[r2SCAN on HSE06 geometries] monoclinic ZrO2 [P21/c, No. 14], defect pair of a missing O atom and Nb substituting for Zr, charge 0, spin 1/2, on the O site with 4 Zr at a mean 2.21 Å, about C1 symmetry, nucleus: O with 1 Nb at 2.04 Å and 2 Zr at 2.07 to 2.14 Å, 2.04 Å from the atom with the most spin (remark: in a test radical the isotropic part was over 25% off the all-electron value): a_iso(¹⁷O) = -3.10 MHz, anisotropic part b of the ¹⁷O hyperfine interaction (A∥ = a_iso + 2b) = -4.39 MHz
[hybrid DFT (HSE06)] sapphire (Al2O3), defect pair of Zr substituting for Al and Cl substituting for O, charge +1, spin 1/2, about C1 symmetry, nucleus: O with 3 Al at 1.83 to 1.95 Å and 1 Zr at 2.09 Å, 2.09 Å from the atom with the most spin: a_iso(¹⁷O) = -4.84 MHz, anisotropic part b of the ¹⁷O hyperfine interaction (A∥ = a_iso + 2b) = -5.65 MHz, ¹⁷O NQCC = -2.58 MHz, EFG asymmetry (Vxx − Vyy)/Vzz = 0.66, Voronoi atomic spin population ρ = 0.059 electrons, site-projected net spin of s character (PAW sphere) = 0.001 electrons
[DD-PBE0 on HSE06 geometries] HfZrO4 [Pc], Mn on Hf's site, polar orthorhombic phase, Hf and Zr in alternate (001) planes, charge -1, spin 2, about C1 symmetry, nucleus: O with 2 Zr at 1.97 to 2.09 Å and 1 Mn at 2.12 Å, 2.12 Å from the atom with the most spin: a_iso(¹⁷O) = -13.3 MHz, anisotropic part b of the ¹⁷O hyperfine interaction (A∥ = a_iso + 2b) = -2.64 MHz, ¹⁷O NQCC = 1.32 MHz, Voronoi atomic spin population ρ = 0.079 electrons
[r2SCAN on HSE06 geometries] m-HfO2, Ag substituting for Hf, charge +2, spin 1/2, about C1 symmetry, nucleus: O with 3 Hf at 2.06 to 2.11 Å, 2.61 Å from the atom with the most spin (remark: in a test radical the isotropic part was over 25% off the all-electron value): a_iso(¹⁷O) = -18.7 MHz, anisotropic part b of the ¹⁷O hyperfine interaction (A∥ = a_iso + 2b) = -19.5 MHz